Computed values

Task: estimate the VASP (HSE06 on PBE+U geometries) result for Al14Ga18In4N36:Hg.
Answer: E_b (hole capture) 0.420 eV and radiative capture coefficient C_n 0.240 10⁻¹³ cm³/s

Q: What does VASP (PBE+U) give for Ga32In4N36:Cd?
A: The E_b (hole capture) is 0.0861 eV and the energy of the luminescence band is 1.95 eV.

Q: What does HSE06 configuration-coordinate curves (equal parabolas), with PBE+U band edges corrected to HSE06 give for the Hg–S pair in Ga32In4N36?
A: The E_b (hole capture) is 0.0421 eV.

Task: estimate the VASP (PBE+U) result for Hg in Al12Ga18In6N36.
Answer: E_b (hole capture) 0.191 eV and energy of the luminescence band 1.86 eV

Q: What does HSE06 configuration-coordinate curves (equal parabolas), with PBE+U band edges corrected to HSE06 give for GaN:Sb?
A: The E_b (hole capture) is 0.597 eV.

Task: estimate the VASP (HSE06 on PBE+U geometries) result for Al4Ga32N36:Zn.
Answer: E_b (hole capture) 0.129 eV and log10 hole capture coefficient -5.85 cm³/s

Q: What does VASP (HSE06 on PBE+U geometries) give for Hg in Al6Ga30N36?
A: The E_b (hole capture) is 0.695 eV and the radiative capture coefficient C_n is 0.335 10⁻¹³ cm³/s.

Q: What does VASP (PBE+U) give for Al12Ga20In4N36:Hg?
A: The E_b (hole capture) is 0.240 eV and the energy of the luminescence band is 2.15 eV.

Task: estimate the HSE06 configuration-coordinate curves (equal parabolas), with PBE+U band edges corrected to HSE06 result for Al17Ga19N36:Ca.
Answer: E_b (hole capture) 0.132 eV

Q: What does HSE06 configuration-coordinate curves (equal parabolas), with PBE+U band edges corrected to HSE06 give for Al8Ga27In1N36:Hg?
A: The E_b (hole capture) is 0.776 eV.

Q: What does VASP (HSE06 on PBE+U geometries) give for Hg in Al8Ga22In6N36?
A: The E_b (hole capture) is 0.315 eV and the energy of the luminescence band is 1.79 eV.

Q: What does HSE06 configuration-coordinate curves (equal parabolas), with PBE+U band edges corrected to HSE06 give for Li–O in GaN?
A: The E_b (hole capture) is 0.113 eV.